First-principles data

With r2SCAN+rVV10, we obtain for a surface Ni atom (bonded to H and 4 Si, and to Si of the adsorbate; 0.2 Å above the adsorbate-free surface's top heavy atom; one of 2 alike) beside intact adsorbed trisilylamine on bare, unpassivated NiSi(010) (space group No. 62, Pnma setting, b shortest) (surface concentration Γ = 0.89 nm⁻²) (remark: the thin slab distorts; the surface is metastable, as it has a lower form; partly dissociated, with a bond stretched by over 18%; at best metastable, as a reacted form is lower) an interatomic distance between bonded Ni and H atoms of 1.59 Å, a smallest bond length d(Ni–Si) of 2.25 Å, a longest Ni–Si bond of 2.41 Å and a surface–adsorbate Ni–Si bond length of 2.21 Å.